DFT results

At the HSE (33% exact exchange) defect energies in mass action level, a solid solution of 30 mol% GaAs in GaP, Be-doped at a level of 10^19.6 cm⁻³, grown under hydrogen (10^−1 bar, 900 °C, anion share 0.75) and thermally annealed at 550 °C shows a log10 of the holes per cm³ of 19.56, a log10 of the compensating charge per cm³ of 18.37 and a supersaturation of 0.302 eV. According to the study of doping limits (r²SCAN, against HSE06's band edges), Li$_{2}$BaSiTe$_{4}$ (I$\bar{4}$2m) has a p-type doping limit above the valence-band top of -0.24 eV and a n-type doping limit below the conduction-band bottom of 0.16 eV. At the r²SCAN+rVV10 level, TaOI2 (C2/m) shows a density of 6.97 g/cm³, an energy above competing phases of -17 meV/atom and a cohesive energy of 5.00 eV/atom. According to r²SCAN+rVV10, a (001)-oriented surface of Tl$_{2}$ZnO$_{2}$Cl$_{4}$ (C2/m) has a semilocal ionisation energy of 7.71 eV and a semilocal electron affinity of 6.01 eV. According to r2SCAN, GdNiAl$_{4}$Ge$_{2}$ (R$\bar{3}$m) has an energy of formation of -0.55 eV per atom. According to r2SCAN, LiZn$_{2}$GaO$_{4}$ (I$\bar{4}$2m) has a net moment of 0.00 μB per atom. According to PBE, Sc$_{2}$Co (I4/mcm) has a density of 4.42 g/cm³, an energy above competing phases of 17 meV/atom, a cohesive energy of 4.68 eV/atom and a states at Fermi level of 1.23 per eV per atom. At the r2SCAN level, Rb$_{4}$TiO$_{4}$ (C2/c) shows a density of 3.85 g/cm³ and a cohesive energy of 4.33 eV/atom. According to r2SCAN, BaHfN$_{2}$ (P4/nmm) has a density of 7.97 g/cm³, an energy above competing phases of -115 meV/atom and a cohesive energy of 6.07 eV/atom. At the r2SCAN level, Lu2Ni2In (Cmmm) shows a volume of 19.0 Å³ per atom. According to r²SCAN+rVV10, a (001)-oriented surface of CdAl$_{2}$Te$_{4}$ (I$\bar{4}$2m) has a semilocal ionisation energy of 5.05 eV and a semilocal electron affinity of 3.16 eV. At the HSE06+D3 level, HgInIO$_{6}$ (P321) shows a volume of 13.0 Å³ per atom. At the PBE level, H2N–Si–NH–Si–Cl dimers shows a strain and crowding energy of 0.31 eV per dimer. At the r²SCAN+rVV10 level, KBePS$_{4}$ (I$\bar{4}$) shows a net moment of 0.00 μB per atom. According to VASP (PBEsol, Makov-Payne), the 4-fold vacancy in ZrO$_{2}$ (Δμ(O) = −1 eV) (remark: Fermi level 2 eV below the conduction edge) has a formation energy of 3.40 eV. At the VASP (PBE) level, 1 µm of GaAs, doped to 1e15 cm⁻³ shows a breakdown voltage of 24.0 V, a log10 of the tunnelling current at breakdown of 2.75 A/cm², an electrons' drift velocity at breakdown of 0.551 10⁷ cm/s and a field at which holes ionise 10⁴ times per cm of 0.215 MV/cm.